## Na3Pt4Ge4 (space group I-43m), r2SCAN structure
LAK + Boltzmann transport with a constant mean free path results
remark: the same calculation in r2SCAN missed its lab check
n_H(295 K) from the magnitude of the mean Hall coefficient: 2.68 ×10²² cm⁻³
295 K Hall mobility per nm of MFP: 0.931 cm²/(V s)

## Si0.5Ge0.5(100)-p(2×2) (clean, asymmetric-dimer model), surface Si atom (bonded to 3 Ge; 0.9 Å below the surface's top heavy atom)
PBEsol ΔSCF on r²SCAN+rVV10 geometries results
remark: one random arrangement of the alloy; less sure, as electrons probably drifted into a level that the hole pulls down
Si 2p3/2 ionization potential (IP, relative to vacuum, aligned to one experimental line): 104.42 eV
ΔE_B(Si 2p3/2) relative to the substrate line: 0.13 eV

## GaN (wurtzite, P6_3mc), +3% biaxial strain in the (0001) plane of the film
DFT-PBEsol results
remark: the same calculation in r2SCAN+rVV10 missed its lab check
ε_∞,⊥: 6.19
ε_zz^∞ (z ∥ c): 6.15

## the gas-phase dissociative electron attachment e⁻ + WF(NH2) → WF⁻ + NH2
ωB97M-V//ωB97X-D3(BJ) results
remark: not checked against measurements; a ground state's spin is unsure
thermodynamic threshold energy at 0 K: 3.28 eV